r²SCAN predicts that rhombohedral Ag₃K₃AsP in R3m has a static εr of 12.2.

PBEsol gives tetragonal ZnSrSi₂N₄ in I-4 a ΔEf of -0.97 eV per atom.

MACE-MPA-0 (machine-learned potential) gives TiIrRhIn in I-4m2 (remark: without LO-TO splitting) a highest Γ-point phonon frequency of 228 cm-1.

HSE06 gives tetragonal ZnHg₂CdTe₄ in P-4m2 (+2% biaxial strain in the (110) plane) a length of lattice vector a of 4.552 Å, a lattice parameter c of 13.20 Å, a ρ_calc of 6.622 g/cm³, a mean nearest-neighbour distance of 2.794 Å, a shortest Zn–neighbor distance in the first coordination shell of 2.709 Å and a longest Zn bond length in the first coordination shell of 2.709 Å.